compound & space group & system & lab value & functional & remark & result \\
\hline
Bi2InSbTe6 & Pm & two-dimensional (2D) nanosheet, 2 layers thick & - & r2SCAN+rVV10 & - & computed Eg (direct) 0.621 eV \\
intermetallic FeCu & P4/mmm & - & - & EAM (force field) & - & lowest zone-center optical phonon frequency (negative if imaginary) 169.4 cm^-1 \\
ordered NbAs0.25P0.75 & P1 & - & - & PBE & - & density 6.829 g/cm³; mean nearest-neighbour (NN) spacing 2.547 Å; mean P–neighbor distance (6 nearest neighbors) 2.559 Å; mean As–neighbor distance (6 nearest neighbors) 2.590 Å \\
TaNbN2 & Pm & neutral Nb vacancy (site 2 of 3), 24-atom cell, from the pure elements & - & PBE & - & energy of formation 3.84 eV \\
indium aluminum gallium oxide In2AlGaO6 & Pm & - & - & PBE & - & ΔHf -1.95 eV/atom \\
intermetallic Mg7Ti & P-6m2 & Ag incorporated on the Mg sublattice (Ag_Mg) (site 1 of 3), 1/21 substitution & - & PBE & doubtful & net μ_spin per cell 4.941 μB \\
aluminum gallium nitride Al5GaN6 & P31m & (10-10) surface, 4.7-Å-thick slab & - & PBE+D3 & - & ionization energy 5.42 eV \\
HfZrCN & R3m & neutral Zr vacancy, 28-atom cell, from the pure elements & - & PBEsol & - & energy of formation 5.74 eV \\
molybdenum telluride MoTe2 & - & Bi incorporated on the Te sublattice (Bi_Te) in a sheet, 1/24 substitution & - & PBE & doubtful: it includes the strain energy of another functional's geometry & energy of substitution 1.48 eV \\
wurtzite ZnO & - & (10-10) surface, 11.2-Å-thick slab & electron affinity 4.6 eV (single crystal, (10-10) face, sputtered and annealed, extrapolated to time zero after annealing, ARUPS) & HSE06@PBE & - & CBM depth below vacuum 4.77 eV \\
ordered PbSe0.5Te0.5 & R-3m & (11-20) surface, 4.5-Å-thick slab & - & PBE & - & ionization energy 4.81 eV \\
niobium tungsten sulfide NbWS4 & P-6m2 & Sb incorporated on the S sublattice (Sb_S) (next to 3 Nb), 25% Sb doping & - & LDA & - & average DOS within approximately ±0.4 eV of the Fermi level 0.235 states/eV per atom \\
barium indium silicide BaIn4Si3 & P4/mmm & neutral In-site vacancy (V_In), 32-site supercell, all Δμ = 0 relative to the elemental phases & - & LDA & doubtful: it includes the strain energy of another functional's geometry & energy of formation 0.65 eV \\
gallium aluminum oxide GaAlO3 & Cm & - & - & SevenNet-l3i5 (machine-learned potential) & - & volume per atom 10.3 Å^3/atom \\
tantalum niobium molybdenum phosphide TaNbMoP3 & Amm2 & - & - & PBEsol & - & ΔHf -0.95 eV/atom \\
B20 MnSi & - & - & formation enthalpy -60 kJ/mol & PBE & - & ΔHf -0.46 eV/atom \\
delafossite CuYO2 & R-3m & (11-20) surface, 7.0 Å film & - & r2SCAN+rVV10 & - & CBM depth below vacuum 1.71 eV \\
Ti4CN3 & R-3m & (11-20) surface, 6.0-Å-thick slab & - & PBE & - & average DOS within approximately ±0.2 eV of the Fermi level 0.543 states/eV per atom \\
TaMoSe4 & P-6m2 & Bi substituting for Ta, 1 in 4 & - & rev-vdW-DF2 & - & average DOS within approximately ±0.4 eV of the Fermi level 0.271 states/eV per atom \\
indium gallium phosphide In2GaP3 & P3m1 & (11-20) surface, 8.1-Å-thick slab & - & optB88-vdW & - & CBM depth below vacuum 3.95 eV \\
scandium indium aluminum nitride Sc2InAlN4 & Cm & - & - & PBE & - & static k value 47.6 \\
potassium iron selenide KFeSe2 & C2/c & Co incorporated on the Fe sublattice (Co_Fe), 1/8 substitution & - & PBEsol & - & computed occupied-unoccupied gap 0.165 eV \\
thallium bismuth telluride TlBiTe2 & R-3m & (10-10) surface, 5.3-Å-thick slab & - & SevenNet-0 (machine-learned potential) & - & surface formation energy 0.15 J/m² \\
tin selenide SnSe2 & I-42d & (110) surface, 17.8-Å-thick slab & - & PBE & - & surface formation energy 0.41 J/m² \\